We ran DFT (PBE) on CsRbGa2S4 in C2 and found that its E_form is -1.05 eV/atom.
When CsYSn2S6 in P63/mcm is calculated with DFT (PBE), the E_form is -1.00 eV/atom.